First-principles data

[OFR2] DyHO2 in P2_1/m: highest spin moment of any atom = 4.808 μB [measured: ordered moment 9.4 μB (monoclinic, for Dy, 4.2 K)]
[RS-DDH] VZrSi2O7 in C2, AFM, alternating (110) planes: highest spin moment of any atom = 2.658 μB
[PBEsol+SOC] MnFrSb in P4/nmm: highest spin moment of any atom = 3.758 μB, max. abs. orbital moment on a single atom = 0.046 μB
[r²SCAN+rVV10] C6H14Cl4CoN2 in P2_1/c: highest spin moment of any atom = 2.535 μB